amorphous Si<sub>3</sub>N<sub>4</sub> with 4.3 NH<sub>2</sub>/nm² and 4.3 NH/nm² vs amorphous SiO<sub>2</sub> with 4.1 OH/nm², initial uptake of MoCl5 after the inhibitor (dimethylamino)trimethylsilane (100 Pa; a layer with a one-molecule gap in each cell wherever it stays), precursor at 10 Pa / transition-state theory on HSE06-D3(BJ)//r²SCAN+rVV10 (no better than guessing on published processes) (remark: r2SCAN+rVV10 missed its lab check on sticking probabilities; first steps on ideal surfaces, not a film's selectivity; one patch of a glass that a learned potential made; the slab has a lower form; this approach missed its lab check on selectivity) / log10 of the ratio of the uptake rate on Si<sub>3</sub>N<sub>4</sub> to that on SiO<sub>2</sub> at 250 °C 6.4